Simulation summary

4H-SiC [P63mc], O on C's site next to P on C's site, 4H polytype, charge +1, C1 symmetry, atom: the defect's O, with 2 Si as neighbours by r2SCAN => angle between two O–Si bonds at the central oxygen atom 140 deg
beta-Si3N4 [P63/m], O on N's site next to Si on N's site, charge -2, C1 symmetry, atom: the defect's O, with 2 Si as neighbours by r2SCAN => angle between two O–Si bonds at the central oxygen atom 132 deg
diamond cubic Si [Fd3̄m], Pt_Si-Oᵢ, charge 0, Cs symmetry, atom: the defect's O, with 2 Si as neighbours by r2SCAN => angle between two O–Si bonds at the central oxygen atom 172 deg